First-principles data

Y$_{3}$Rh$_{3}$Ga$_{8}$ in #71, structure optimized with r2SCAN, axes chosen so that c > b > a by r²SCAN + Boltzmann transport with a constant mean free path (remark: not checked against measurements) -> transverse orbital magnetoresistance Δρ/ρ (averaged over three axes, with field times mean free path at 100 T nm) 4.2 %, transverse orbital magnetoresistance Δρ/ρ (averaged over three axes, with field times mean free path at 1000 T nm) 88 %, longitudinal orbital magnetoresistance Δρ/ρ (averaged over three axes, with field times mean free path at 100 T nm) 2.1 %, longitudinal orbital magnetoresistance Δρ/ρ (averaged over three axes, with field times mean free path at 1000 T nm) 28 %
BaIr$_{2}$Si$_{2}$ in #14, structure optimized with r2SCAN, axes chosen so that a > c > b by PBEsol + Boltzmann transport with a constant mean free path (remark: not checked against measurements) -> transverse orbital magnetoresistance Δρ/ρ (averaged over three axes, with field times mean free path at 100 T nm) 1.7 %, transverse orbital magnetoresistance Δρ/ρ (averaged over three axes, with field times mean free path at 1000 T nm) 59 %, longitudinal orbital magnetoresistance Δρ/ρ (averaged over three axes, with field times mean free path at 100 T nm) 0.84 %, longitudinal orbital magnetoresistance Δρ/ρ (averaged over three axes, with field times mean free path at 1000 T nm) 18 %
Hg$_{3}$Tl in #221, r²SCAN geometry by r²SCAN + SOC + Boltzmann transport with a constant mean free path (remark: not checked against measurements) -> transverse orbital magnetoresistance Δρ/ρ (averaged over three axes, with field times mean free path at 100 T nm) 1.4 %, transverse orbital magnetoresistance Δρ/ρ (averaged over three axes, with field times mean free path at 1000 T nm) 28 %, longitudinal orbital magnetoresistance Δρ/ρ (averaged over three axes, with field times mean free path at 100 T nm) 1.0 %, longitudinal orbital magnetoresistance Δρ/ρ (averaged over three axes, with field times mean free path at 1000 T nm) 15 %
Rh$_{3}$Tl$_{2}$S$_{2}$ in #166, r²SCAN geometry by r²SCAN + SOC + Boltzmann transport with a constant mean free path (remark: not checked against measurements) -> transverse orbital magnetoresistance Δρ/ρ (averaged over three axes, with field times mean free path at 100 T nm) 0.45 %, transverse orbital magnetoresistance Δρ/ρ (averaged over three axes, with field times mean free path at 1000 T nm) 16 %, longitudinal orbital magnetoresistance Δρ/ρ (averaged over three axes, with field times mean free path at 100 T nm) 0.38 %, longitudinal orbital magnetoresistance Δρ/ρ (averaged over three axes, with field times mean free path at 1000 T nm) 12 %
TiRuP in #189, r²SCAN geometry by PBEsol + Boltzmann transport with a constant mean free path (remark: not checked against measurements) -> transverse orbital magnetoresistance Δρ/ρ (averaged over three axes, with field times mean free path at 100 T nm) 2.5 %, transverse orbital magnetoresistance Δρ/ρ (averaged over three axes, with field times mean free path at 1000 T nm) 61 %, longitudinal orbital magnetoresistance Δρ/ρ (averaged over three axes, with field times mean free path at 100 T nm) 1.2 %, longitudinal orbital magnetoresistance Δρ/ρ (averaged over three axes, with field times mean free path at 1000 T nm) 26 %
Ca$_{5}$Pd$_{2}$ in #15, structure optimized with r2SCAN, axes chosen so that a > c > b by PBEsol + Boltzmann transport with a constant mean free path (remark: not checked against measurements) -> transverse orbital magnetoresistance Δρ/ρ (averaged over three axes, with field times mean free path at 100 T nm) 4.6 %, transverse orbital magnetoresistance Δρ/ρ (averaged over three axes, with field times mean free path at 1000 T nm) 96 %, longitudinal orbital magnetoresistance Δρ/ρ (averaged over three axes, with field times mean free path at 100 T nm) 2.6 %, longitudinal orbital magnetoresistance Δρ/ρ (averaged over three axes, with field times mean free path at 1000 T nm) 47 %
MgCu2-type BaPd$_{2}$, r²SCAN geometry by HSE06 + Boltzmann transport with a constant mean free path (remark: not checked against measurements) -> transverse orbital magnetoresistance Δρ/ρ (averaged over three axes, with field times mean free path at 100 T nm) 2.2 %, transverse orbital magnetoresistance Δρ/ρ (averaged over three axes, with field times mean free path at 1000 T nm) 110 %, longitudinal orbital magnetoresistance Δρ/ρ (averaged over three axes, with field times mean free path at 100 T nm) 0.35 %, longitudinal orbital magnetoresistance Δρ/ρ (averaged over three axes, with field times mean free path at 1000 T nm) 5.5 %
La3HfBi5 in P63/mcm, r2SCAN structure by r²SCAN + SOC + Boltzmann transport with a constant mean free path (remark: not checked against measurements; without dispersion, so weakly bound layers or chains may lie too far apart) -> transverse orbital magnetoresistance Δρ/ρ (averaged over three axes, with field times mean free path at 100 T nm) 1.0 %, transverse orbital magnetoresistance Δρ/ρ (averaged over three axes, with field times mean free path at 1000 T nm) 27 %, longitudinal orbital magnetoresistance Δρ/ρ (averaged over three axes, with field times mean free path at 100 T nm) 0.52 %, longitudinal orbital magnetoresistance Δρ/ρ (averaged over three axes, with field times mean free path at 1000 T nm) 8.5 %
HfRhSn in P-62m, r2SCAN structure by r²SCAN + SOC + Boltzmann transport with a constant mean free path (remark: not checked against measurements) -> transverse orbital magnetoresistance Δρ/ρ (averaged over three axes, with field times mean free path at 100 T nm) 1.4 %, transverse orbital magnetoresistance Δρ/ρ (averaged over three axes, with field times mean free path at 1000 T nm) 65 %, longitudinal orbital magnetoresistance Δρ/ρ (averaged over three axes, with field times mean free path at 100 T nm) 0.90 %, longitudinal orbital magnetoresistance Δρ/ρ (averaged over three axes, with field times mean free path at 1000 T nm) 36 %
Ta$_{3}$Ge in #82, r²SCAN geometry by PBEsol + Boltzmann transport with a constant mean free path (remark: not checked against measurements) -> transverse orbital magnetoresistance Δρ/ρ (averaged over three axes, with field times mean free path at 100 T nm) 4.6 %, transverse orbital magnetoresistance Δρ/ρ (averaged over three axes, with field times mean free path at 1000 T nm) 130 %, longitudinal orbital magnetoresistance Δρ/ρ (averaged over three axes, with field times mean free path at 100 T nm) 1.4 %, longitudinal orbital magnetoresistance Δρ/ρ (averaged over three axes, with field times mean free path at 1000 T nm) 23 %
ZrGa2 in Cmmm, r2SCAN structure, axes a < c < b by LAK + Boltzmann transport with a constant mean free path (remark: not checked against measurements) -> transverse orbital magnetoresistance Δρ/ρ (averaged over three axes, with field times mean free path at 100 T nm) 2.2 %, transverse orbital magnetoresistance Δρ/ρ (averaged over three axes, with field times mean free path at 1000 T nm) 54 %, longitudinal orbital magnetoresistance Δρ/ρ (averaged over three axes, with field times mean free path at 100 T nm) 0.93 %, longitudinal orbital magnetoresistance Δρ/ρ (averaged over three axes, with field times mean free path at 1000 T nm) 18 %
HfCo$_{2}$Si$_{2}$ in #139, r²SCAN geometry by r²SCAN + SOC + Boltzmann transport with a constant mean free path (remark: not checked against measurements) -> transverse orbital magnetoresistance Δρ/ρ (averaged over three axes, with field times mean free path at 100 T nm) 0.73 %, transverse orbital magnetoresistance Δρ/ρ (averaged over three axes, with field times mean free path at 1000 T nm) 29 %, longitudinal orbital magnetoresistance Δρ/ρ (averaged over three axes, with field times mean free path at 100 T nm) 0.25 %, longitudinal orbital magnetoresistance Δρ/ρ (averaged over three axes, with field times mean free path at 1000 T nm) 8.3 %